DFT results

With DFT (PBEsol), we obtain for Co2Pt3Mo3 (Pmm2) (at the lattice parameters of Mo3Ru3Co2) an average nearest-neighbor distance of 2.573 Å and an average of the 12 shortest interatomic distances from the Pt site of 2.678 Å.

With HSE06 hybrid DFT, we obtain for chalcopyrite GaCuS2 (uniaxially strained by +1.5% along [100], zero transverse strain) an average nearest-neighbor distance of 2.309 Å, a shortest Cu–neighbor distance in the first coordination shell of 2.339 Å and a longest Cu–neighbour distance in the first coordination sphere of 2.340 Å.

Calculations on Al7P2As3Bi2 (R3m) (+1.6% biaxial strain in the (0001) plane, other dimensions held) with r2SCAN meta-GGA yield an average nearest-neighbor distance of 2.487 Å, a shortest P–neighbor distance in the first coordination shell of 2.379 Å and a longest P–neighbour distance in the first coordination sphere of 2.499 Å.

With r2SCAN meta-GGA, we obtain for Ta5W3 (P4/mmm) (-2.4% uniaxial strain along [001], other dimensions held) an average nearest-neighbor distance of 2.764 Å, a shortest Ta–neighbor distance in the first coordination shell of 2.754 Å and a longest Ta–neighbour distance in the first coordination sphere of 3.248 Å.

With r²SCAN+rVV10, we obtain for PdTeO3 (P2_1/m) ((001) in-plane biaxial strain of +2%, no out-of-plane cell relaxation) an average nearest-neighbor distance of 1.927 Å, a shortest Te–neighbor distance in the first coordination shell of 1.886 Å and a longest Te–neighbour distance in the first coordination sphere of 1.960 Å.

Calculations on ZnGa3 (P4/mmm) (+1.5% uniaxial strain along [110], other dimensions held) with r2SCAN meta-GGA yield an average nearest-neighbor distance of 2.772 Å, a shortest Zn–neighbor distance in the first coordination shell of 2.772 Å and a longest Zn–neighbour distance in the first coordination sphere of 2.867 Å.

Calculations on HfC12 (Fm-3m) (at the lattice parameters of HfB12) with r2SCAN meta-GGA yield an average nearest-neighbor distance of 1.550 Å and an average of the 5 shortest interatomic distances from the C site of 1.793 Å.

With r2SCAN meta-GGA, we obtain for SnHf2GeO8 (I-4m2) (applied [110]–[001] shear of +1.5%) an average nearest-neighbor distance of 1.883 Å, a shortest Ge–neighbor distance in the first coordination shell of 1.756 Å and a longest Ge–neighbour distance in the first coordination sphere of 1.762 Å.

With DFT (PBEsol), we obtain for Au2Ba (P6/mmm) (remark: doubtful) an average nearest-neighbor distance of 2.985 Å and an average of the 3 shortest interatomic distances from the Au site of 2.755 Å.

With r2SCAN meta-GGA, we obtain for NiRh2Ti3 (P-3m1) (on the lattice of NiRh2Al3) an average nearest-neighbor distance of 2.525 Å and a mean first-shell distance ⟨R⟩ for the Ti site of 2.682 Å.

With r2SCAN meta-GGA, we obtain for a sheet of Na2BrI an average nearest-neighbor distance of 2.914 Å, a vertical distance between the top and bottom atoms of 3.429 Å, a unit-cell parameter a of 5.055 Å and an average of the 7 shortest interatomic distances from the Na site of 3.378 Å.

With r2SCAN meta-GGA, we obtain for NiZr2Si2 (Immm) (at the lattice parameters of Zr2PdSi2) an average nearest-neighbor distance of 2.563 Å and an average of the 4 shortest interatomic distances from the Ni site of 2.383 Å.